Calculated properties

Formula; Space group; System; Method; Result
ScRu₂Bi; -; (110) slab, about 9 Å thick, with Cu for the outermost Ru; PBEsol; E_vac − EF 4.06 eV
hexagonal Hf₅Ge₃; #193; Ta_Hf center (15-fold site), 1 in 20; vdW-DF3-opt1; density of electronic states g(E) within roughly 0.4 eV on either side of the Fermi level 0.548 states/eV per atom
WMo2Se4Te2; Cm; sheet, 1 layer; r²SCAN+D3(BJ); E_form -0.44 eV atom⁻¹
tetragonal W₅As₄ (1 1 0); #87; 20.3 Å film; rVV10; E_vac − EF 4.26 eV